DFT results

Within harmonic transition-state theory on rev-vdW-DF2, decomposition of adsorbed CHCH(C)O to adsorbed CHCHO and adsorbed atomic carbon on the Mo(111) surface (remark: this method missed its lab check on barriers) is found to have a log10(k<sub>f</sub>/s⁻¹) at 200 °C of 3.2, a log10(k<sub>f</sub>/s⁻¹) at 300 °C of 5.0, a log10(k<sub>f</sub>/s⁻¹) at 400 °C of 6.3 and a lg(k<sub>rev</sub>/s⁻¹) at 300 °C, site-normalised, unit coverages of 5.7.
the reaction CH3CH2CH2C* → CH3CH2CHC* + H* on Rh(111) was studied in harmonic transition-state theory on RPBE//rev-vdW-DF2, where its log10(k<sub>f</sub>/s⁻¹) at 200 °C equals 5.3, its log10(k<sub>f</sub>/s⁻¹) at 300 °C equals 6.7, its log10(k<sub>f</sub>/s⁻¹) at 400 °C equals 7.6 and its lg(k<sub>rev</sub>/s⁻¹) at 300 °C, site-normalised, unit coverages equals 7.5.